Relaxed structures from a DFT study of vanadium (V, which isn't a vacancy) on Sn's site in SnO2 (P42/mnm)

They can include metastable forms and reference structures, such as a clean host or a free molecule. Learned potentials proposed many of the starting structures, and made any amorphous part.

A periodic cell (O80Sn39V, charge +1), relaxed in HSE06:
120
Lattice="9.5091 -4.7546 -6.3757 -4.7546 -9.5091 6.3757 -9.5091 4.7546 -6.3757" pbc="T T T"
O 0.886 -0.886 -11.282
O 1.432 -3.278 -9.574
O -1.439 -1.429 -9.583
Sn 0.057 -0.054 -9.585
O -3.251 1.43 -9.595
O -3.839 -5.689 -7.958
O -0.928 -3.831 -7.969
O 3.842 -3.833 -7.975
Sn -2.374 -2.367 -7.97
Sn 2.38 -2.39 -7.971
O -3.824 -0.913 -7.97
O 0.933 -0.933 -7.965
O -5.665 0.937 -7.982
O -3.392 -8.137 -6.376
O -1.485 -6.237 -6.376
O 3.298 -6.216 -6.376
Sn -0.01 -4.76 -6.376
Sn 4.748 -4.76 -6.376
Sn -4.749 -4.739 -6.376
O -3.295 -3.29 -6.376
O 1.461 -3.315 -6.376
O 6.197 -3.281 -6.376
O -6.213 -1.45 -6.376
O -1.45 -1.449 -6.376
Sn -4.76 0.016 -6.376
O -8.036 1.426 -6.376
O -3.271 1.446 -6.376
O -5.618 -8.645 -4.997
O -0.936 -8.603 -4.8
O 3.836 -8.593 -4.779
Sn -2.397 -7.157 -4.794
Sn -7.169 -7.089 -4.797
Sn 2.372 -7.136 -4.781
Sn 7.158 -7.113 -4.791
O -3.839 -5.689 -4.794
O 0.909 -5.681 -4.783
O 5.699 -5.665 -4.793
O -5.674 -3.831 -4.78
O -0.928 -3.831 -4.783
O 3.842 -3.833 -4.777
Sn -7.135 -2.375 -4.781
Sn -2.374 -2.367 -4.782
Sn 2.38 -2.39 -4.781
O -8.6 -0.929 -4.775
O -3.824 -0.913 -4.782
O 0.933 -0.933 -4.787
O -5.665 0.936 -4.77
Sn -7.149 2.389 -4.797
O -1.488 -10.945 -3.199
Sn -0.016 -9.501 -3.197
Sn 4.768 -9.501 -3.182
O -3.328 -8.064 -3.209
O 1.45 -8.056 -3.189
O 6.227 -8.037 -3.193
O -6.176 -6.246 -3.22
O -1.476 -6.22 -3.2
O 3.301 -6.212 -3.192
Sn -0.011 -4.759 -3.189
Sn 4.761 -4.76 -3.188
Sn -9.525 -4.747 -3.179
Sn -4.741 -4.746 -3.194
O -8.059 -3.301 -3.187
O -3.282 -3.283 -3.183
O 1.432 -3.278 -3.177
O -10.986 -1.465 -3.176
O -6.208 -1.458 -3.184
O -1.439 -1.429 -3.169
Sn 0.057 -0.054 -3.167
Sn -9.52 -0.004 -3.187
Sn -4.748 -0.006 -3.188
O -3.251 1.43 -3.157
Sn 2.34 -11.844 -1.579
O 0.894 -10.415 -1.595
O -5.653 -8.605 -1.633
O -0.945 -8.582 -1.604
O 3.835 -8.585 -1.597
Sn -7.108 -7.146 -1.603
Sn -2.387 -7.125 -1.596
Sn 2.374 -7.129 -1.595
O -8.571 -5.688 -1.61
O -3.83 -5.667 -1.596
O 0.909 -5.684 -1.601
O -10.445 -3.848 -1.576
O -5.673 -3.838 -1.598
O -0.917 -3.823 -1.588
Sn -11.906 -2.403 -1.583
Sn -7.137 -2.381 -1.595
Sn -2.351 -2.358 -1.585
Sn 2.36 -2.366 -1.579
O -8.6 -0.927 -1.593
O -3.81 -0.91 -1.583
O 0.886 -0.886 -1.469
V 4.671 -14.182 0
O -1.455 -10.97 0
O 3.282 -10.944 0
Sn -4.755 -9.503 0
Sn -0.031 -9.486 0
O 1.448 -8.053 0
O -3.308 -8.047 0
O -10.937 -6.234 0
O -6.187 -6.227 0
O -1.463 -6.208 0
Sn -9.489 -4.781 0
Sn 0.003 -4.763 0
Sn -4.749 -4.744 0
O -8.051 -3.31 0
O -3.272 -3.27 0
O -1.368 -1.367 0
O 0.894 -10.415 1.595
O -5.653 -8.605 1.633
O -0.945 -8.582 1.603
Sn -7.107 -7.146 1.602
Sn -2.387 -7.125 1.596
O -8.571 -5.688 1.609
O -3.83 -5.667 1.596
O -0.917 -3.823 1.587
O -1.488 -10.945 3.198
O -3.328 -8.064 3.209
O -6.176 -6.246 3.22
O -5.618 -8.645 4.996

A periodic cell (O80Sn39V, net moment 1 μB), relaxed in HSE06:
120
Lattice="9.5091 -4.7546 -6.3757 -4.7546 -9.5091 6.3757 -9.5091 4.7546 -6.3757" pbc="T T T"
O 0.888 -0.89 -11.246
O 1.432 -3.284 -9.572
O -1.451 -1.448 -9.565
Sn 0 0 -9.601
O -3.277 1.444 -9.57
O -3.835 -5.686 -7.964
O -0.936 -3.839 -7.967
O 3.822 -3.83 -7.974
Sn -2.384 -2.372 -7.97
Sn 2.363 -2.375 -7.972
O -3.839 -0.915 -7.967
O 0.914 -0.918 -7.983
O -5.683 0.936 -7.976
O -3.378 -8.135 -6.376
O -1.481 -6.243 -6.376
O 3.299 -6.208 -6.376
Sn -4.757 -4.751 -6.376
Sn -0.016 -4.764 -6.376
Sn 4.748 -4.743 -6.376
O -3.302 -3.297 -6.376
O 1.441 -3.3 -6.376
O 6.195 -3.286 -6.376
O -1.458 -1.455 -6.376
O -6.217 -1.448 -6.376
Sn -4.767 0.019 -6.376
Sn 0 0 -6.376
O -8.045 1.437 -6.376
O -3.292 1.459 -6.376
O -5.642 -8.619 -4.871
O -0.931 -8.602 -4.787
O 3.841 -8.585 -4.784
Sn -7.107 -7.152 -4.791
Sn -2.403 -7.164 -4.79
Sn 2.377 -7.132 -4.782
Sn 7.157 -7.099 -4.79
O -3.835 -5.686 -4.788
O 0.913 -5.678 -4.784
O 5.686 -5.661 -4.787
O -5.667 -3.826 -4.777
O -0.936 -3.839 -4.785
O 3.822 -3.83 -4.777
Sn -7.132 -2.377 -4.781
Sn -2.384 -2.372 -4.781
Sn 2.363 -2.375 -4.78
O -8.597 -0.928 -4.777
O -3.839 -0.915 -4.785
O 0.914 -0.918 -4.769
O -5.683 0.936 -4.776
Sn -7.157 2.398 -4.791
O -1.478 -10.953 -3.195
Sn 0.001 -9.517 -3.186
Sn 4.768 -9.505 -3.189
O -3.304 -8.061 -3.189
O 1.456 -8.056 -3.19
O 6.219 -8.042 -3.198
O -6.186 -6.225 -3.196
O -1.465 -6.221 -3.198
O 3.298 -6.207 -3.191
Sn -9.508 -4.762 -3.19
Sn -4.741 -4.751 -3.187
Sn -0.013 -4.758 -3.189
Sn 4.753 -4.747 -3.186
O -8.053 -3.302 -3.185
O -3.29 -3.288 -3.177
O 1.432 -3.284 -3.18
O -10.974 -1.467 -3.178
O -6.211 -1.453 -3.186
O -1.451 -1.448 -3.187
Sn -9.523 -0.003 -3.187
Sn -4.756 0.008 -3.19
Sn 0 0 -3.151
O -3.277 1.444 -3.181
Sn 2.402 -11.906 -1.585
O 0.928 -10.445 -1.6
O -5.669 -8.591 -1.607
O -0.916 -8.594 -1.591
O 3.842 -8.58 -1.599
Sn -7.118 -7.133 -1.596
Sn -2.37 -7.137 -1.595
Sn 2.377 -7.132 -1.595
O -8.577 -5.678 -1.599
O -3.819 -5.669 -1.591
O 0.912 -5.683 -1.599
O -10.44 -3.848 -1.589
O -5.668 -3.831 -1.592
O -0.92 -3.823 -1.588
Sn -11.912 -2.41 -1.586
Sn -7.132 -2.377 -1.594
Sn 2.352 -2.357 -1.585
Sn -2.352 -2.345 -1.586
O -8.596 -0.923 -1.592
O -3.823 -0.907 -1.589
O 0.888 -0.89 -1.505
O -1.463 -10.968 0
O 3.29 -10.946 0
Sn 0.012 -9.528 0
O -3.297 -8.054 0
O 1.462 -8.061 0
O -10.949 -6.223 0
O -6.196 -6.209 0
O -1.453 -6.212 0
Sn -9.502 -4.766 0
Sn 0.002 -4.758 0
Sn -4.739 -4.744 0
O -8.054 -3.301 0
O -3.274 -3.265 0
O -1.377 -1.374 0
V 0 0 0
O 0.928 -10.445 1.6
O -5.669 -8.591 1.607
O -0.916 -8.594 1.591
Sn -7.118 -7.133 1.596
Sn -2.37 -7.137 1.594
O -8.577 -5.679 1.598
O -3.819 -5.669 1.591
O -0.92 -3.823 1.588
O -1.478 -10.953 3.194
O -3.304 -8.061 3.189
O -6.186 -6.224 3.196
O -5.642 -8.619 4.87

A periodic cell (O80Sn39V, charge -1, net moment 2 μB), relaxed in HSE06:
120
Lattice="9.5091 -4.7546 -6.3757 -4.7546 -9.5091 6.3757 -9.5091 4.7546 -6.3757" pbc="T T T"
O 0.912 -0.915 -11.175
O 1.447 -3.306 -9.56
O -1.461 -1.453 -9.554
Sn 0 0 -9.605
O -3.301 1.46 -9.558
O -3.83 -5.672 -7.97
O -0.932 -3.834 -7.968
O 3.82 -3.832 -7.968
Sn -2.388 -2.371 -7.973
Sn 2.364 -2.375 -7.971
O -3.848 -0.914 -7.965
O 0.916 -0.919 -7.975
O -5.694 0.936 -7.974
O -3.324 -8.083 -6.376
O -1.459 -6.223 -6.376
O 3.299 -6.208 -6.376
Sn -4.756 -4.757 -6.376
Sn -0.014 -4.761 -6.376
Sn 4.756 -4.745 -6.376
O -3.305 -3.296 -6.376
O 1.443 -3.3 -6.376
O 6.194 -3.283 -6.376
O -1.464 -1.454 -6.376
O -6.219 -1.447 -6.376
Sn -4.774 0.025 -6.376
Sn 0 0 -6.376
O -8.045 1.436 -6.376
O -3.296 1.461 -6.376
O -5.667 -8.593 -4.799
O -0.915 -8.598 -4.779
O 3.835 -8.585 -4.785
Sn -7.097 -7.161 -4.784
Sn -2.402 -7.165 -4.797
Sn 2.377 -7.131 -4.783
Sn 7.157 -7.098 -4.797
O -3.83 -5.672 -4.781
O 0.92 -5.677 -4.784
O 5.67 -5.665 -4.779
O -5.667 -3.822 -4.779
O -0.932 -3.834 -4.784
O 3.82 -3.832 -4.784
Sn -7.132 -2.377 -4.781
Sn -2.388 -2.371 -4.779
Sn 2.364 -2.375 -4.781
O -8.596 -0.932 -4.779
O -3.847 -0.914 -4.787
O 0.916 -0.919 -4.777
O -5.694 0.936 -4.778
Sn -7.167 2.407 -4.784
O -1.453 -10.969 -3.183
Sn 0.009 -9.523 -3.185
Sn 4.766 -9.504 -3.191
O -3.293 -8.055 -3.179
O 1.46 -8.057 -3.189
O 6.213 -8.042 -3.202
O -6.201 -6.203 -3.185
O -1.458 -6.221 -3.202
O 3.295 -6.206 -3.189
Sn -9.501 -4.768 -3.191
Sn -0.011 -4.759 -3.191
Sn -4.743 -4.749 -3.185
Sn 4.746 -4.74 -3.185
O -8.049 -3.302 -3.187
O -3.296 -3.287 -3.174
O 1.447 -3.306 -3.191
O -10.968 -1.466 -3.174
O -6.214 -1.451 -3.187
O -1.461 -1.453 -3.197
Sn -9.52 -0.005 -3.185
Sn -4.763 0.015 -3.191
O -3.301 1.461 -3.193
Sn 0 0 -3.147
Sn 2.412 -11.915 -1.592
O 0.939 -10.444 -1.598
O -5.67 -8.589 -1.599
O -0.907 -8.594 -1.589
O 3.842 -8.576 -1.597
Sn -7.118 -7.133 -1.595
Sn -2.366 -7.137 -1.597
Sn 2.378 -7.131 -1.595
O -8.574 -5.676 -1.592
O -3.822 -5.674 -1.592
O 0.913 -5.687 -1.597
O -10.424 -3.843 -1.597
O -5.674 -3.831 -1.592
O -0.924 -3.837 -1.595
Sn -11.911 -2.411 -1.579
Sn -7.132 -2.377 -1.593
Sn -2.352 -2.343 -1.579
Sn 2.343 -2.347 -1.592
O -8.589 -0.923 -1.592
O -3.839 -0.91 -1.597
O 0.912 -0.916 -1.576
O -1.458 -10.969 0
O 3.291 -10.944 0
Sn 0.02 -9.533 0
O -3.291 -8.054 0
O 1.465 -8.061 0
O -10.948 -6.225 0
O -6.197 -6.208 0
O -1.45 -6.212 0
Sn -9.51 -4.763 0
Sn 0.002 -4.752 0
Sn -4.74 -4.747 0
O -8.053 -3.3 0
O -3.295 -3.285 0
O -1.43 -1.425 0
V 0 0.001 0
O 0.939 -10.444 1.598
O -5.67 -8.589 1.599
O -0.907 -8.594 1.589
Sn -7.118 -7.133 1.595
Sn -2.366 -7.137 1.597
O -8.574 -5.676 1.592
O -3.822 -5.674 1.592
O -0.924 -3.837 1.594
O -1.453 -10.969 3.182
O -3.293 -8.055 3.179
O -6.201 -6.202 3.184
O -5.667 -8.593 4.799

A periodic cell (O80Sn39V, charge +1), relaxed in DD-r2SCAN (24.3% exact exchange):
120
Lattice="9.4416 -4.7208 -6.343 -4.7208 -9.4416 6.343 -9.4416 4.7208 -6.343" pbc="T T T"
O 0.878 -0.878 -11.236
O 1.418 -3.253 -9.528
O -1.427 -1.419 -9.534
Sn 0.042 -0.04 -9.539
O -3.23 1.417 -9.543
O -3.809 -5.651 -7.917
O -0.923 -3.803 -7.928
O 3.809 -3.802 -7.935
Sn -2.357 -2.351 -7.928
Sn 2.36 -2.369 -7.93
O -3.795 -0.909 -7.929
O 0.923 -0.924 -7.931
O -5.626 0.931 -7.939
O -3.368 -8.081 -6.343
O -1.471 -6.191 -6.343
O 3.277 -6.168 -6.343
Sn -4.716 -4.706 -6.343
Sn -0.01 -4.727 -6.343
Sn 4.712 -4.721 -6.343
O -3.273 -3.27 -6.343
O 1.445 -3.288 -6.343
O 6.152 -3.261 -6.343
O -6.166 -1.438 -6.343
O -1.437 -1.438 -6.343
Sn -4.724 0.013 -6.343
O -7.981 1.416 -6.343
O -3.253 1.436 -6.343
O -5.584 -8.578 -4.957
O -0.931 -8.539 -4.774
O 3.808 -8.529 -4.754
Sn -7.106 -7.05 -4.772
Sn -2.377 -7.104 -4.767
Sn 2.357 -7.084 -4.756
Sn 7.104 -7.063 -4.765
O -3.809 -5.651 -4.768
O 0.907 -5.641 -4.758
O 5.659 -5.626 -4.769
O -5.634 -3.802 -4.754
O -0.923 -3.803 -4.758
O 3.809 -3.802 -4.75
Sn -7.083 -2.359 -4.756
Sn -2.357 -2.351 -4.757
Sn 2.36 -2.369 -4.755
O -8.535 -0.923 -4.75
O -3.795 -0.909 -4.757
O 0.923 -0.924 -4.755
Sn -7.094 2.369 -4.773
O -5.626 0.931 -4.746
O -1.478 -10.864 -3.185
Sn -0.013 -9.436 -3.179
Sn 4.734 -9.435 -3.166
O -3.303 -8.009 -3.193
O 1.439 -8 -3.172
O 6.18 -7.984 -3.176
O -6.13 -6.2 -3.201
O -1.462 -6.174 -3.181
O 3.28 -6.166 -3.175
Sn -9.454 -4.715 -3.164
Sn -4.707 -4.714 -3.176
Sn -0.01 -4.725 -3.171
Sn 4.728 -4.725 -3.172
O -8.003 -3.279 -3.17
O -3.261 -3.263 -3.166
O 1.418 -3.253 -3.158
O -10.903 -1.453 -3.161
O -6.161 -1.445 -3.168
O -1.427 -1.419 -3.151
Sn -9.452 -0.004 -3.171
Sn -4.714 -0.004 -3.171
Sn 0.042 -0.04 -3.146
O -3.23 1.417 -3.142
Sn 2.335 -11.771 -1.57
O 0.895 -10.35 -1.588
O -5.618 -8.539 -1.621
O -0.936 -8.522 -1.593
O 3.808 -8.523 -1.589
Sn -7.06 -7.092 -1.593
Sn -2.368 -7.077 -1.587
Sn 2.359 -7.079 -1.587
O -8.51 -5.649 -1.6
O -3.8 -5.63 -1.587
O 0.907 -5.644 -1.592
O -10.372 -3.819 -1.569
O -5.634 -3.809 -1.589
O -0.912 -3.793 -1.578
Sn -11.818 -2.383 -1.576
Sn -7.084 -2.363 -1.586
Sn 2.347 -2.352 -1.57
Sn -2.338 -2.342 -1.578
O -8.535 -0.92 -1.585
O -3.782 -0.905 -1.574
O 0.878 -0.878 -1.45
V 4.656 -14.099 0
O -1.447 -10.888 0
O 3.263 -10.866 0
Sn -4.721 -9.437 0
Sn -0.023 -9.426 0
O -3.285 -7.994 0
O 1.439 -7.999 0
O -10.859 -6.185 0
O -6.144 -6.177 0
O -1.449 -6.164 0
Sn -9.422 -4.744 0
Sn -4.714 -4.711 0
Sn 0.003 -4.731 0
O -7.995 -3.286 0
O -3.251 -3.249 0
O -1.357 -1.355 0
O 0.894 -10.35 1.589
O -5.618 -8.539 1.621
O -0.936 -8.522 1.594
Sn -7.06 -7.092 1.594
Sn -2.368 -7.077 1.588
O -8.51 -5.649 1.6
O -3.8 -5.63 1.588
O -0.912 -3.793 1.578
O -1.478 -10.863 3.185
O -3.303 -8.009 3.194
O -6.13 -6.2 3.201
O -5.584 -8.578 4.957

A periodic cell (O80Sn39V, net moment 1 μB), relaxed in DD-r2SCAN (24.3% exact exchange):
120
Lattice="9.4416 -4.7208 -6.343 -4.7208 -9.4416 6.343 -9.4416 4.7208 -6.343" pbc="T T T"
O 0.886 -0.888 -11.182
Sn 0 0 -9.55
O 1.421 -3.264 -9.522
O -1.439 -1.436 -9.514
O -3.257 1.433 -9.52
O -3.806 -5.648 -7.922
O -0.931 -3.81 -7.926
O 3.794 -3.801 -7.933
Sn -2.367 -2.355 -7.929
Sn 2.346 -2.359 -7.931
O -3.81 -0.91 -7.926
O 0.91 -0.913 -7.941
O -5.644 0.931 -7.935
O -3.355 -8.078 -6.343
O -1.469 -6.196 -6.343
O 3.277 -6.162 -6.343
Sn -4.724 -4.717 -6.343
Sn -0.016 -4.731 -6.343
Sn 4.714 -4.709 -6.343
O -3.28 -3.276 -6.343
O 1.429 -3.279 -6.343
O 6.149 -3.264 -6.343
O -6.171 -1.436 -6.343
O -1.446 -1.442 -6.343
Sn -4.733 0.019 -6.343
Sn 0 0 -6.343
O -7.989 1.425 -6.343
O -3.271 1.447 -6.343
O -5.607 -8.553 -4.839
O -0.927 -8.539 -4.762
O 3.812 -8.522 -4.759
Sn -7.058 -7.1 -4.766
Sn -2.385 -7.112 -4.764
Sn 2.36 -7.081 -4.757
Sn 7.106 -7.049 -4.764
O -3.806 -5.648 -4.763
O 0.909 -5.64 -4.759
O 5.648 -5.623 -4.762
O -5.629 -3.797 -4.752
O -0.931 -3.81 -4.76
O 3.794 -3.801 -4.753
Sn -7.081 -2.36 -4.756
Sn -2.367 -2.355 -4.757
Sn 2.346 -2.359 -4.755
O -8.534 -0.924 -4.752
O -3.81 -0.91 -4.76
O -5.644 0.931 -4.751
Sn -7.105 2.38 -4.766
O 0.91 -0.913 -4.745
O -1.464 -10.874 -3.177
Sn 0.001 -9.449 -3.17
Sn 4.733 -9.438 -3.172
O -3.282 -8.005 -3.171
O 1.444 -8.001 -3.174
O 6.173 -7.987 -3.181
O -6.142 -6.177 -3.179
O -1.453 -6.174 -3.181
O 3.277 -6.161 -3.174
Sn -9.441 -4.728 -3.173
Sn -4.708 -4.717 -3.17
Sn -0.013 -4.724 -3.172
Sn 4.72 -4.713 -3.17
O -7.998 -3.28 -3.169
O -3.268 -3.267 -3.161
O 1.421 -3.264 -3.164
O -10.894 -1.454 -3.161
O -6.165 -1.44 -3.169
O -1.439 -1.436 -3.171
Sn -9.455 -0.003 -3.17
Sn -4.722 0.008 -3.173
O -3.257 1.433 -3.165
Sn 0 0 -3.135
Sn 2.384 -11.821 -1.576
O 0.923 -10.372 -1.592
O -5.631 -8.528 -1.598
O -0.912 -8.531 -1.583
O 3.813 -8.517 -1.591
Sn -7.068 -7.082 -1.588
Sn -2.354 -7.086 -1.586
Sn 2.36 -7.081 -1.587
O -8.515 -5.64 -1.59
O -3.79 -5.631 -1.583
O 0.908 -5.644 -1.591
O -10.369 -3.818 -1.58
O -5.63 -3.801 -1.583
O -0.915 -3.793 -1.579
Sn -11.827 -2.391 -1.578
Sn -7.081 -2.36 -1.585
Sn -2.336 -2.329 -1.578
Sn 2.337 -2.341 -1.576
O -8.533 -0.919 -1.583
O -3.794 -0.902 -1.58
O 0.886 -0.888 -1.503
O -1.451 -10.888 0
O 3.268 -10.866 0
Sn 0.011 -9.46 0
O -3.275 -7.999 0
O 1.45 -8.005 0
O -10.87 -6.177 0
O -6.15 -6.162 0
O -1.441 -6.165 0
Sn -9.435 -4.732 0
Sn -4.705 -4.71 0
Sn 0.003 -4.724 0
O -7.999 -3.279 0
O -3.252 -3.245 0
O -1.366 -1.363 0
V 0 0 0
O 0.923 -10.372 1.592
O -5.631 -8.528 1.598
O -0.912 -8.53 1.583
Sn -7.067 -7.082 1.588
Sn -2.354 -7.086 1.586
O -8.515 -5.64 1.59
O -3.79 -5.631 1.583
O -0.915 -3.793 1.58
O -1.464 -10.874 3.178
O -3.282 -8.005 3.172
O -6.142 -6.177 3.179
O -5.607 -8.553 4.84

A periodic cell (O80Sn39V, charge -1, net moment 2 μB), relaxed in DD-r2SCAN (24.3% exact exchange):
120
Lattice="9.4416 -4.7208 -6.343 -4.7208 -9.4416 6.343 -9.4416 4.7208 -6.343" pbc="T T T"
O 0.909 -0.913 -11.111
Sn 0 0 -9.553
O 1.436 -3.286 -9.511
O -1.449 -1.441 -9.504
O -3.281 1.449 -9.508
O -3.801 -5.633 -7.929
O -0.927 -3.805 -7.927
O 3.791 -3.804 -7.927
Sn -2.371 -2.355 -7.931
Sn 2.347 -2.359 -7.93
O -3.818 -0.91 -7.923
O 0.911 -0.915 -7.933
O -5.655 0.93 -7.933
O -3.299 -8.023 -6.343
O -1.447 -6.176 -6.343
O 3.277 -6.163 -6.343
Sn -4.722 -4.723 -6.343
Sn -0.014 -4.727 -6.343
Sn 4.722 -4.712 -6.343
O -3.283 -3.275 -6.343
O 1.431 -3.279 -6.343
O 6.147 -3.262 -6.343
O -6.173 -1.435 -6.343
O -1.451 -1.442 -6.343
Sn -4.739 0.023 -6.343
Sn 0 0 -6.343
O -7.99 1.423 -6.343
O -3.276 1.448 -6.343
O -5.631 -8.528 -4.768
O -0.911 -8.534 -4.754
O 3.806 -8.523 -4.76
Sn -7.049 -7.108 -4.759
Sn -2.385 -7.114 -4.772
Sn 2.36 -7.081 -4.758
Sn 7.106 -7.048 -4.772
O -3.801 -5.633 -4.756
O 0.915 -5.639 -4.759
O 5.631 -5.627 -4.753
O -5.629 -3.793 -4.754
O -0.927 -3.805 -4.759
O 3.791 -3.804 -4.759
Sn -7.081 -2.36 -4.756
Sn -2.371 -2.355 -4.754
Sn 2.347 -2.359 -4.756
O -8.534 -0.928 -4.754
O -3.818 -0.91 -4.762
O 0.911 -0.915 -4.752
O -5.655 0.93 -4.753
Sn -7.114 2.388 -4.759
O -1.44 -10.89 -3.166
Sn 0.008 -9.455 -3.169
Sn 4.731 -9.436 -3.174
O -3.272 -8 -3.161
O 1.447 -8.002 -3.172
O 6.167 -7.987 -3.185
O -6.157 -6.155 -3.168
O -1.447 -6.175 -3.185
O 3.273 -6.16 -3.172
Sn -9.434 -4.734 -3.174
Sn -4.71 -4.715 -3.168
Sn -0.011 -4.726 -3.174
Sn 4.713 -4.707 -3.169
O -7.995 -3.281 -3.17
O -3.275 -3.266 -3.158
O 1.436 -3.286 -3.175
O -10.888 -1.454 -3.158
O -6.168 -1.439 -3.17
O -1.449 -1.441 -3.181
Sn -9.452 -0.005 -3.168
Sn -4.729 0.014 -3.174
O -3.281 1.449 -3.177
Sn 0 0 -3.132
Sn 2.392 -11.829 -1.583
O 0.934 -10.371 -1.589
O -5.633 -8.526 -1.59
O -0.903 -8.531 -1.581
O 3.813 -8.513 -1.588
Sn -7.068 -7.082 -1.587
Sn -2.351 -7.086 -1.588
Sn 2.36 -7.081 -1.586
O -8.512 -5.637 -1.584
O -3.794 -5.636 -1.583
O 0.908 -5.648 -1.588
O -10.353 -3.814 -1.589
O -5.636 -3.802 -1.583
O -0.92 -3.808 -1.586
Sn -11.827 -2.393 -1.571
Sn -7.081 -2.36 -1.585
Sn -2.336 -2.327 -1.571
Sn 2.328 -2.333 -1.583
O -8.527 -0.918 -1.583
O -3.81 -0.907 -1.589
O 0.909 -0.913 -1.574
O -1.446 -10.889 0
O 3.268 -10.864 0
Sn 0.018 -9.464 0
O -3.27 -7.999 0
O 1.452 -8.006 0
O -10.868 -6.179 0
O -6.152 -6.162 0
O -1.439 -6.166 0
Sn -9.443 -4.729 0
Sn -4.707 -4.714 0
Sn 0.001 -4.718 0
O -7.999 -3.278 0
O -3.274 -3.265 0
O -1.422 -1.418 0
V 0 0 0
O 0.934 -10.371 1.59
O -5.633 -8.526 1.591
O -0.903 -8.531 1.581
Sn -7.068 -7.082 1.587
Sn -2.351 -7.086 1.589
O -8.512 -5.637 1.584
O -3.794 -5.636 1.584
O -0.92 -3.808 1.587
O -1.44 -10.89 3.166
O -3.272 -8 3.162
O -6.157 -6.155 3.168
O -5.631 -8.528 4.769

A periodic cell (O80Sn39V, net moment 1 μB), relaxed in r2SCAN:
120
Lattice="9.5192 -4.7596 -6.4013 -4.7596 -9.5192 6.4013 -9.5192 4.7596 -6.4013" pbc="T T T"
O 0.891 -0.893 -11.289
O 1.432 -3.289 -9.609
O -1.453 -1.449 -9.603
Sn 0 0 -9.638
O -3.282 1.445 -9.608
O -3.839 -5.693 -7.995
O -0.938 -3.842 -7.999
O 3.825 -3.833 -8.006
Sn -2.387 -2.374 -8.002
Sn 2.366 -2.377 -8.003
O -3.842 -0.917 -7.998
O 0.916 -0.92 -8.013
O -5.69 0.939 -8.008
O -3.379 -8.141 -6.401
O -1.479 -6.246 -6.401
O 3.303 -6.214 -6.401
Sn -4.763 -4.755 -6.401
Sn -0.015 -4.768 -6.401
Sn 4.752 -4.748 -6.401
O -3.307 -3.302 -6.401
O 1.442 -3.304 -6.401
O 6.199 -3.289 -6.401
O -1.459 -1.455 -6.401
O -6.223 -1.448 -6.401
Sn -4.772 0.019 -6.401
Sn 0 0 -6.401
O -8.053 1.436 -6.401
O -3.297 1.46 -6.401
O -5.651 -8.625 -4.888
O -0.933 -8.61 -4.806
O 3.843 -8.594 -4.803
Sn -7.116 -7.158 -4.81
Sn -2.404 -7.17 -4.809
Sn 2.38 -7.139 -4.801
Sn 7.163 -7.108 -4.809
O -3.839 -5.693 -4.807
O 0.916 -5.684 -4.802
O 5.692 -5.668 -4.806
O -5.674 -3.828 -4.795
O -0.938 -3.842 -4.803
O 3.825 -3.833 -4.796
Sn -7.14 -2.379 -4.799
Sn -2.387 -2.374 -4.8
Sn 2.366 -2.377 -4.798
O -8.605 -0.93 -4.795
O -3.842 -0.917 -4.803
O 0.916 -0.92 -4.788
O -5.69 0.939 -4.794
Sn -7.164 2.4 -4.81
O -1.478 -10.963 -3.206
Sn 0.001 -9.526 -3.199
Sn 4.772 -9.516 -3.201
O -3.308 -8.07 -3.201
O 1.456 -8.065 -3.203
O 6.224 -8.052 -3.211
O -6.192 -6.23 -3.208
O -1.465 -6.226 -3.211
O 3.303 -6.213 -3.203
Sn -9.518 -4.767 -3.202
Sn -4.747 -4.756 -3.199
Sn -0.013 -4.762 -3.201
Sn 4.758 -4.752 -3.199
O -8.063 -3.306 -3.198
O -3.295 -3.293 -3.19
O 1.432 -3.288 -3.192
O -10.984 -1.466 -3.19
O -6.217 -1.453 -3.198
O -1.453 -1.449 -3.199
Sn -9.532 -0.003 -3.199
Sn -4.761 0.008 -3.202
Sn 0 0 -3.164
O -3.282 1.445 -3.194
Sn 2.404 -11.918 -1.591
O 0.93 -10.457 -1.607
O -5.676 -8.599 -1.612
O -0.918 -8.601 -1.597
O 3.845 -8.588 -1.605
Sn -7.126 -7.141 -1.602
Sn -2.373 -7.144 -1.6
Sn 2.379 -7.139 -1.601
O -8.585 -5.685 -1.605
O -3.822 -5.677 -1.597
O 0.914 -5.69 -1.605
O -10.453 -3.85 -1.594
O -5.676 -3.834 -1.598
O -0.921 -3.825 -1.593
Sn -11.923 -2.41 -1.592
Sn -7.14 -2.379 -1.6
Sn 2.356 -2.36 -1.591
Sn -2.356 -2.349 -1.592
O -8.603 -0.925 -1.598
O -3.827 -0.908 -1.594
O 0.891 -0.893 -1.512
O -1.463 -10.978 0
O 3.293 -10.955 0
Sn 0.012 -9.538 0
O -3.301 -8.063 0
O 1.463 -8.07 0
O -10.959 -6.229 0
O -6.202 -6.214 0
O -1.453 -6.217 0
Sn -9.512 -4.771 0
Sn -4.745 -4.75 0
Sn 0.003 -4.763 0
O -8.064 -3.305 0
O -3.281 -3.272 0
O -1.381 -1.378 0
V 0 0 0
O 0.93 -10.457 1.608
O -5.676 -8.599 1.613
O -0.918 -8.601 1.598
Sn -7.126 -7.141 1.603
Sn -2.373 -7.144 1.601
O -8.585 -5.685 1.606
O -3.822 -5.677 1.598
O -0.921 -3.825 1.594
O -1.478 -10.963 3.207
O -3.308 -8.07 3.202
O -6.192 -6.23 3.209
O -5.651 -8.626 4.889
